Simulation summary

r²SCAN run on amorphous InGaZnO4 generated with a cooling rate of 3 K/ps, In atom (with a share of the trapped electrons; neighbours O at 2.10, 2.19, 2.22 and 2.27 Å; nearest metal Ga at 2.71 Å; 1.64 Å from the defect) at an O vacancy holding one H (charge -1; as H on metal; the missing O was bonded to 1 In and 2 Ga; nearest metals Ga at 1.6 Å, In at 1.6 Å, Ga at 2.2 Å, In at 3.1 Å and Ga at 3.6 Å) (remark: not checked against measurements; a learned potential made the glass; metals trap two of the electrons, and in HSE06 such forms are almost never as stable as charge +1; without the cell's charged background, about 0.2 eV higher per unit of positive charge; with the core hole its sign may differ) finished: In 1s binding energy shift in the initial-state approximation, relative to the In mean in the pristine film = -0.10 eV, initial-state ΔBE(In 1s) vs. the same atom without the defect = 0.25 eV